{"compound": "rhombohedral LaAlO3", "space_group": "R-3c", "system": "complex of a missing La atom and substitutional Si on the Al site, energetically preferred configuration in each charge state", "method": "DD-r²SCAN", "remark": "rough, as the host's stress is far from linear; its two charges lie on unlike sites or axes; not checked against measurements", "pressure coefficient of the (-1/-2) charge transition level with respect to the valence band edge [meV/GPa]": -5, "pressure coefficient of EC − ε(-1/-2) [meV/GPa]": -3}